Computed values

Crystal & System & Theory & Remark & Result \\
\hline
NH2O⁻ attack on a SiH(GeH3)2-GeH3 cluster representing SiGe with Si–Ge bond rupture in aqueous medium & 3 extra explicit H2O, [etchant] = 1 M, associative pathway & LC-ωPBE-D3(BJ)/SMD//B3LYP-D4 & this method missed its lab check; ωB97M-V's barriers for Ge and SiGe are far above those from measured etch rates & free energy of activation ΔG_act (25 °C, max. rise from reactants or any prior minimum) 77.9 kJ mol⁻¹; lg(k/s⁻¹) per bond from Eyring theory at 25 °C and c(etchant) = 1 mol/L -0.8 \\
the aqueous cleavage of the Si-N bond of Si(NH2)2(OH)-NHSiH3 (a cluster model of silicon nitride) by H3PO4 & 3 further explicit waters, etchant at 1 mol/L, an alternative to the lowest path found, associative path & DLPNO-CCSD(T)/CBS//B3LYP-D4 plus ωB97M-V/SMD solvation & this method missed its lab check; ωB97M-V's Si-N barriers are far below those from measured etch rates & free energy of activation ΔG_act (25 °C, max. rise from reactants or any prior minimum) 61.5 kJ mol⁻¹ \\
reaction of H3O⁺(aq) with the SiO2 model cluster Si(OSiH3)F2-OSiH3 that hydrolyzes the Si–O bond & 2 extra explicit H2O, [etchant] = 1 M, associative pathway & PBE0-D3(BJ)/SMD//B3LYP-D4 & this method missed its lab check; a lower path may exist; probably too high, as the hydronium must stay beside the bond & free energy of activation ΔG_act (25 °C, max. rise from reactants or any prior minimum) 88.2 kJ mol⁻¹; lg(k/s⁻¹) per bond from Eyring theory at 25 °C and c(etchant) = 1 mol/L -2.7 \\
splitting of Si(OH)3-OH at its Si-O bond by HF2⁻ dissolved in water & 2 extra explicit H2O, [etchant] = 1 M, associative pathway & ωB97M-V/C-PCM//B3LYP-D4 & this method missed its lab check & free energy of activation ΔG_act (25 °C, max. rise from reactants or any prior minimum) 43.2 kJ mol⁻¹; lg(k/s⁻¹) per bond from Eyring theory at 25 °C and c(etchant) = 1 mol/L 5.2 \\
OH⁻ attack on a SiF3-OSi(OH)3 cluster representing SiO2 with Si–O bond rupture in aqueous medium & 6 extra explicit H2O, [etchant] = 1 M, associative pathway & ωB97M-V/C-PCM//B3LYP-D4 & this method missed its lab check & free energy of activation ΔG_act (25 °C, max. rise from reactants or any prior minimum) 63.9 kJ mol⁻¹; lg(k/s⁻¹) per bond from Eyring theory at 25 °C and c(etchant) = 1 mol/L 1.6 \\
Si(OH)F2-OH + HF + HCl in water, Si-O bond cleavage & associative reaction path, 1 M etchant as a preformed complex, 3 added explicit waters & LC-ωPBE-D3(BJ)/SMD//B3LYP-D4 & this method missed its lab check & free energy of activation ΔG_act (25 °C, max. rise from reactants or any prior minimum) 45.1 kJ mol⁻¹; base-10 logarithm of the per-bond Eyring rate in s⁻¹ at 25 °C and a pre-associated etchant concentration of 1 mol L⁻¹ 4.9 \\
aqueous H2O2 oxidation of Si–H in Si(SiH3)2(OH)-H with F⁻ present, a cluster model of Si & multi-step oxidation pathway, 3 extra explicit waters, 1 mol L⁻¹ pre-associated etchant & ωB97M-V/SMD//B3LYP-D4 & this method missed its lab check & free energy of activation ΔG_act (25 °C, max. rise from reactants or any prior minimum) 94.6 kJ mol⁻¹; base-10 logarithm of the per-bond Eyring rate in s⁻¹ at 25 °C and a pre-associated etchant concentration of 1 mol L⁻¹ -3.8 \\
aqueous-phase Si–H scission of SiH2(OH)-H by the OH⁻ ion & 3 additional explicit H₂O, etchant at 1 mol L⁻¹, alternative pathway (associative) rather than the lowest found & r2SCAN-D4/SMD//B3LYP-D4 & this method missed its lab check & free energy of activation ΔG_act (25 °C, max. rise from reactants or any prior minimum) 55.3 kJ mol⁻¹ \\
aqueous cleavage of the Si-O bond of Si(OH)3-OC2H5 (a cluster model of deposited SiO2) by HF & 3 extra explicit H2O, [etchant] = 1 M, associative pathway & DLPNO-CCSD(T)/CBS//B3LYP-D4 plus ωB97M-V/SMD solvation & this method missed its lab check & free energy of activation ΔG_act (25 °C, max. rise from reactants or any prior minimum) 73.8 kJ mol⁻¹; lg(k/s⁻¹) per bond from Eyring theory at 25 °C and c(etchant) = 1 mol/L -0.1 \\
reaction of H3O⁺(aq) with the In2O3 model cluster InCl2(H2O)-OIn(OH)2(H2O) that hydrolyzes the In–O bond & hydrolytic pathway, 1 M etchant, 3 added explicit waters & PBE0-D3(BJ)/SMD//B3LYP-D4 & this method missed its lab check; the metal has fewer neighbors than in many solids, so may react far more easily than its film; the metal may hold too few waters; ωB97M-V's barriers on metals are below measured ones; forms with a further bridge, which can be much lower, were left out & free energy of activation ΔG_act (25 °C, max. rise from reactants or any prior minimum) 31.4 kJ mol⁻¹; lg(k/s⁻¹) per bond from Eyring theory at 25 °C and c(etchant) = 1 mol/L 7.3 \\
reaction of H3O⁺(aq) with the AlN model cluster Al(OH)F(H2O)-NHAl(OH)2(H2O) that hydrolyzes the Al–N bond & hydrolytic pathway, 1 M etchant, 3 added explicit waters & r2SCAN-D4/SMD//B3LYP-D4 & this method missed its lab check; the metal has fewer neighbors than in many solids, so may react far more easily than its film; the metal may hold too few waters; ωB97M-V's barriers on metals are below measured ones; forms with a further bridge, which can be much lower, were left out & free energy of activation ΔG_act (25 °C, max. rise from reactants or any prior minimum) 66.2 kJ mol⁻¹; lg(k/s⁻¹) per bond from Eyring theory at 25 °C and c(etchant) = 1 mol/L 1.2 \\
rupture of the Sc–O linkage of Sc(OH)2(H2O)–OSi(OH)3 (a molecular model of scandium silicate) on reaction with HF in water & with 3 more explicit water molecules and 1 mol dm⁻³ etchant, entering group attaches to the metal first, not the most favourable route found & ωB97M-V/SMD//B3LYP-D4 & this method missed its lab check; the metal has fewer neighbors than in many solids, so may react far more easily than its film; the metal may hold too few waters; ωB97M-V's barriers on metals are below measured ones; forms with a further bridge, which can be much lower, were left out & free energy of activation ΔG_act (25 °C, max. rise from reactants or any prior minimum) 55.6 kJ mol⁻¹ \\